Computed values

DFT (r2SCAN) run on AlNi (space group No. 221), substrate-free layer, 3.04 nm thick, parallel to the (110) plane, 15 atomic planes, ordered array of 8.6 H adatoms per nm² on the upper surface finished: relaxed interlayer spacing (layers 1 and 2 from the top) = 2.013 Å, relaxed interlayer spacing (layers 2 and 3 from the top) = 2.044 Å, relaxed interlayer spacing (layers 3 and 4 from the top) = 2.021 Å
rev-vdW-DF2 run on reaction IrO(Cp)* → IrO* + (Cp)* on Ir(211) (remark: this method missed its lab check; no saddle, as the path falls straight to the products; the top lies below the separated reactants or products) finished: energy of the proposed path's top above the adsorbed reactant = -0.08 eV
DFT (r2SCAN) run on α-quartz SiO₂, gallium-on-silicon substitution complexed with a sulfur-on-oxygen substitution, defect charge of -1 (remark: such values missed their lab check) finished: initial-state O 1s binding-energy shift from the perfect crystal (one atom 3.8 Å from the defect's centre, the higher in value of 2 sorts there) = -0.80 eV, initial-state O 1s binding-energy shift from the perfect crystal (one atom 3.9 Å from the defect's centre) = -0.69 eV, initial-state O 1s binding-energy shift from the perfect crystal (one atom 4.7 Å from the defect's centre) = -0.88 eV
DFT (PBEsol) run on S substituting for Si at the coincidence interface of Si-terminated CoSi2(111) with N-terminated wurtzite AlN(000-1), A = 1.10 nm² per solute, coincidence lattice of 9:13 surface meshes, azimuthal rotation 13.9°, AlN strained by 0.7% and 0.7% (remark: the same calculation in r2SCAN missed its lab check; an idealized interface, with no sites tried inside the AlN; the conductor would break within itself first) finished: Rice-Wang change in the work of separation per solute atom (negative if embrittling) (solute on the CoSi2 fracture surface) = -1.57 eV